{"compound": "alpha-TiPd", "system": "-0.5% uniaxial strain along [001]", "method": "DFT-r2SCAN", "DOS within ~0.2 eV of E_F [states/eV per atom]": 1.066, "avg. Fermi velocity v_F [10⁵ m/s]": 3.200, "E_strain [meV/atom]": 0.262, "longitudinal stress in uniaxial tension (+) or compression (−) [GPa]": -0.869}
{"compound": "Ti₂FeCo", "space_group": "P4/mmm, no. 123", "method": "DFT-PBEsol", "DOS within ~0.2 eV of E_F [states/eV per atom]": 0.859, "avg. Fermi velocity v_F [10⁵ m/s]": 2.757, "spin polarisation near the Fermi level [%]": 22.66, "maximum atom-resolved spin moment [μ_B]": 0.585, "magnetocrystalline anisotropy energy (positive for an easy axis) [meV/atom]": 0.002, "magneto-crystalline anisotropy energy (MAE) per volume (positive values favour an easy axis) [MJ/m³]": 0.023}
{"compound": "TiSb₃P", "space_group": "Pm, no. 6", "method": "DFT-HSE06", "DOS within ~0.2 eV of E_F [states/eV per atom]": 0.439}
{"compound": "TiRh₃", "space_group": "Pm3̄m, no. 221", "system": "+3.6% shear strain between [110] and [001]", "method": "HLE17", "DOS within ~0.2 eV of E_F [states/eV per atom]": 0.997, "avg. Fermi velocity v_F [10⁵ m/s]": 3.821}
{"compound": "Co₇Pt", "space_group": "Fm3̄m, no. 225", "system": "+3% biaxial strain in the (001) plane", "method": "DFT (LDA)", "DOS within ~0.2 eV of E_F [states/eV per atom]": 1.247, "spin polarisation near the Fermi level [%]": -68.22, "maximum atom-resolved spin moment [μ_B]": 1.738}
{"compound": "Zr₆IrCo", "space_group": "I4/mmm, no. 139", "method": "DFT-r2SCAN", "DOS within ~0.2 eV of E_F [states/eV per atom]": 0.725, "spin polarisation near the Fermi level [%]": -11.56, "maximum atom-resolved spin moment [μ_B]": 1.620}
{"compound": "MoCo₅Si₄", "space_group": "P4/mmm, no. 123", "system": "on the lattice of MoRu5Si4", "method": "DFT-PBEsol", "DOS within ~0.2 eV of E_F [states/eV per atom]": 0.552, "spin polarisation near the Fermi level [%]": 9.47, "maximum atom-resolved spin moment [μ_B]": 0.821}
{"compound": "Fe3GeO4", "space_group": "I-42m", "method": "r2SCAN+rVV10", "remark": "not the ground state", "DOS within ~0.2 eV of E_F [states/eV per atom]": 0.350, "spin polarisation near the Fermi level [%]": -100, "maximum atom-resolved spin moment [μ_B]": 3.604}